Simulation summary

Crystal	Space group	System	Theory	Remark	m_e* [mₑ]
3R-MoS₂	R3m	2D sheet, number of layers: 1	non-SCC DFTB+LJ (tight binding)	-	0.58
MgO₆Ta₂	Amm2	-	PBE+U	doubtful	1.54
Al₂GaIn₃S₃Se₃	Cm	-	PBE+D3(BJ)	-	0.18
Ca₃O₁₂Pb₂SrTi₂	P4̄	-	PBEsol+U	-	0.42
SSeTe₂Zn₄	P4̄2m	-	DFT (PBEsol)	-	0.10
BiSbSe₂Te	R3m	-	DFT-LDA	doubtful: the gap is so narrow that the bands may be inverted	0.10
Li₅Na₃O₄	P4̄3m	-	DFT (PBEsol)	-	0.49
Ag₂AuC₆N₆Rb₃	P1̄	-	DFT (PBE)	-	0.87
PtS₂Se₂Sn	Pm	-	r2SCAN meta-GGA	-	0.46
AlAs₄In₄P	Imm2	-	vdW-DF	doubtful: the gap is so narrow that the bands may be inverted	0.03
ZrNCl	R-3m	sheet, 1 layer	DFT-LDA	-	0.58
O₃PbS	-	2D sheet	DFT (PBE)	-	0.90
CaGe₂O₆Sn₃	Cm	-	DFT (PBE)	doubtful	0.72
AuCu₂Hg₂I₈Na	F222	-	DFT (PBE)	-	0.18
SrPbTi2O6	I-42m	-	DFT (PBEsol)	doubtful	0.62
Al₄Ga₂InO₁₂Sc	Pm	-	DFT (PBEsol)	-	0.36